Computed values

Compound & Symmetry & Case & Theory & Remark & Result \\
\hline
amorphous In-Ga-Zn oxide (In:Ga:Zn = 5:1:6) & - & O atom (bonded to 2 In and 1 Ga; 3.18 Å from the defect) at an O vacancy with one H 3.2 Å away (charge -1; as H on metal; the missing O was bonded to 1 In, 1 Ga and 1 Zn; the metals nearest to the vacant site are In at 1.7 Å, In at 2.0 Å, In at 2.3 Å, Zn at 2.3 Å and Zn at 3.7 Å) & HSE06 on r2SCAN geometries & such values missed their lab check; a learned potential made the glass; the structure isn't a minimum in HSE06; metals trap two of the electrons, and in HSE06 such forms are almost never as stable as charge +1 & ¹⁷O NMR quadrupolar coupling parameter C_Q 3.98 MHz \\
4H-SiC(11-20) with 22.4 O per nm² adsorbed onto the initially bare surface & - & surface unit cell of 1.07 nm² & r2SCAN+rVV10 & a lower structure may exist; a rebuilt layer, which a real surface needn't reach & average Bader charge, before surface modification, on surface Si atoms that receive 1 added O 2.91 e; mean Bader charge of surface Si bonded to 1 added O, after modification 3.02 e; mean d(Si–C) of intact back bonds, pre-modification, surface Si receiving 1 added O 1.887 Å; mean d(Si–C) of intact back bonds, post-modification, surface Si with 1 added O 1.883 Å \\
WSi2 & I4/mmm & Fe on Si's site, rich limits set by the pure elements or spontaneous vacancies, ignoring other compounds & RPBE on r2SCAN geometries & not checked against measurements; may not be converged with the cell's size & heat of solution of bulk iron at the W-rich limit 1.10 eV; heat of solution of bulk iron at the Si-rich limit 1.55 eV \\
dissociation of adsorbed MoOCl4 into adsorbed MoCl4 and O on Mo-covered, Si-terminated tetragonal MoSi2(112) (19.4 Mo nm⁻²) & - & 1.24 nm² surface supercell & r2SCAN+rVV10//rev-vdW-DF2 & the same calculation in rev-vdW-DF2 missed its lab check on clean surfaces' barriers; the barrier may be far too high, as the path may not begin at the reactant's lowest pose & energy of the activated complex relative to the reactant in the gas phase -7.83 eV \\
Ru(acac)2(CO)2* → Ru(acac)(CO)2* + acac* on Ru(0001)/O (7.5 O per nm²) & - & 1.59 nm² cell, acac: acetylacetonate & rev-vdW-DF2 & this method missed its lab check on clean surfaces' barriers; only an estimate, as no saddle converged & intrinsic activation energy of the surface step, from the adsorbed reactant 0.88 eV \\
amorphous In-Ga-Zn-O (In:Ga:Zn = 2:3:1) & - & O atom (bonded to 3 In and 1 Ga; 2.66 Å from the defect) at an O vacancy with one H 4.2 Å away (charge -1; as H on metal; the missing O was bonded to 2 In and 2 Ga; the metals nearest to the vacant site are In at 1.6 Å, Zn at 1.8 Å, Ga at 1.9 Å, Ga at 3.1 Å and Ga at 3.6 Å) & DFT (r2SCAN) & such values missed their lab check; a learned potential made the glass; it may ionize in a larger cell; metals trap two of the electrons, and in HSE06 such forms are almost never as stable as charge +1 & ¹⁷O NMR quadrupolar coupling parameter C_Q -1.40 MHz; quadrupolar asymmetry 0.39 \\
Al(C2H5)2(acac) adsorbed on Al-terminated Ni2Al3(10-11) & - & acac: acetylacetonate & rev-vdW-DF2 & this method missed its lab check on binding energies & free energy of adsorption with harmonic vibrational contributions at 200 °C and 10 Pa -1.21 eV; free energy of adsorption with harmonic vibrational contributions at 300 °C and 10 Pa -0.87 eV; free energy of adsorption with harmonic vibrational contributions at 400 °C and 10 Pa -0.55 eV \\
Hf0.5Zr0.5O2 in the tetragonal P42/nmc structure with Sr replacing 6.25% of the cations, charge-balanced by vacancies on 3.12% of the O sites & - & in-plane lattice fixed to the polar phase's (001) plane at +2% biaxial strain, most stable orientation of this phase, one Hf15Zr15Sr2O62 special quasirandom structure & r2SCAN+rVV10 & this method missed its lab check; the tetragonal cell is distorted, and is tetragonal only on average & average clamped static dielectric constant 30.9; static permittivity normal to the film at fixed strain, with its fourfold axis in the film's plane 35.6; lowest principal clamped static permittivity ε^S 23.6; intermediate principal value of the clamped static dielectric tensor 31.0; largest eigenvalue of the static dielectric tensor at fixed strain 38.1 \\
cubic Rh (metallic rhodium) & Fm-3m & random substitution of rhodium by tantalum, concentration of 5.8 per 100 host sites & DFT-PBEsol & - & minimum Ta–Ta nearest-neighbor distance 2.92 Å; closest Ta···Rh contact 2.55 Å; minimum Rh–Rh nearest-neighbor distance 2.61 Å \\
bilayer of GaSe-type GaInS2 (S-In-Ga-S from the bottom) on GaSe-type GaInS2 (S-Ga-In-S from the bottom) in AbbA BaaB stacking & - & stacking order: bottom → top, anions: uppercase & r2SCAN+rVV10 & not checked against measurements & calculated Eg 2.02 eV \\
low-density non-crystalline InGaZnO4 (mass density 4.75 g/cm³) & - & Ga atom (neighbours O at 1.84, 1.85, 1.89 and 2.02 Å; nearest metal Zn at 2.78 Å; 2.25 Å from the defect) at an O vacancy with one H 4.1 Å away (charge 0; as H on metal; the missing O was bonded to 1 In and 2 Ga; the metals nearest to the vacant site are In at 1.7 Å, Ga at 2.3 Å, Zn at 2.3 Å, Zn at 3.8 Å and Ga at 3.8 Å) & LAK on r2SCAN geometries & not checked against measurements; a learned potential made the glass; the isotropic part lacks core polarization; this form is never the stable one in HSE06 & ⁶⁹Ga isotropic hyperfine coupling constant 13.9 MHz; smallest-magnitude ⁶⁹Ga A-tensor principal value -1.2 MHz; intermediate-magnitude ⁶⁹Ga A-tensor principal component -3.8 MHz; ⁶⁹Ga hyperfine principal value (largest in magnitude) 46.7 MHz \\
SrO-ended tetragonal SrTiO3(001) after HF adsorption at 5.0 per nm² on the bare surface & - & surface unit cell of 1.21 nm² & r2SCAN+rVV10 & a rebuilt layer, which a real surface needn't reach & average Bader charge, before surface modification, on surface Sr atoms that receive 2 added F 1.61 e; mean Bader charge of surface Sr bonded to 2 added F, after modification 1.66 e; mean d(Sr–O) of intact back bonds, pre-modification, surface Sr receiving 2 added F 2.676 Å; mean d(Sr–O) of intact back bonds, post-modification, surface Sr with 2 added F 2.785 Å \\
amorphous In-Ga-Zn oxide (In:Ga:Zn = 1:4:1) & - & O atom (bonded to 2 Ga and 1 Zn; 3.39 Å from the defect) at an O vacancy (charge 0; the missing O was bonded to 1 In, 2 Ga and 1 Zn; nearest metals Ga at 1.5 Å, Zn at 1.7 Å, Ga at 2.3 Å, In at 2.3 Å and Ga at 3.5 Å) & HSE06 on r2SCAN geometries & such values missed their lab check; a learned potential made the glass & ¹⁷O NMR quadrupolar coupling parameter C_Q 4.13 MHz \\
hexagonal InP (indium(III) phosphide) & P63mc & wurtzite-type, stretched along [2-1-10] with transverse and shear stresses relaxed to zero & DFT (r2SCAN) & - & energy relative to the unstrained structure at 15% tensile strain 125.1 meV atom⁻¹; energy relative to the unstrained structure at 17.5% tensile strain 160.7 meV atom⁻¹; energy relative to the unstrained structure at 20% tensile strain 197.8 meV atom⁻¹; energy relative to the unstrained structure at 22.5% tensile strain 235.7 meV atom⁻¹; energy relative to the unstrained structure at 25% tensile strain 273.6 meV atom⁻¹; energy relative to the unstrained structure at 27.5% tensile strain 310.9 meV atom⁻¹ \\
reaction OH* → H* + O* on Al/Rh-terminated RhAl(110) precovered with 5.9 Al(CH3) per nm² & - & 1.01 nm² surface supercell & harmonic transition-state theory on r2SCAN+rVV10//rev-vdW-DF2 & the same calculation in rev-vdW-DF2 missed its lab check on clean surfaces' barriers; the surface itself rearranges; the layer rearranges into a higher form than its reference, and a lower one may exist; only an estimate, as no saddle converged & log10 of the forward rate coefficient in s⁻¹ at 200 °C -2.8; log10 of the forward rate coefficient in s⁻¹ at 300 °C -0.1; log10 of the forward rate coefficient in s⁻¹ at 400 °C 1.8 \\
gaseous ZnEt2(NH3) & - & name: amminediethylzinc & binary-encounter-Bethe (BEB) theory on G0W0 levels//ωB97X-D3(BJ) & not checked against measurements & σ_ion (total, electron impact, 10 eV) 0.463 Å²; σ_ion (total, electron impact, 12 eV) 1.14 Å²; σ_ion (total, electron impact, 15 eV) 3.21 Å²; σ_ion (total, electron impact, 20 eV) 7.22 Å²; σ_ion (total, electron impact, 30 eV) 13.1 Å²; σ_ion (total, electron impact, 50 eV) 18.0 Å² \\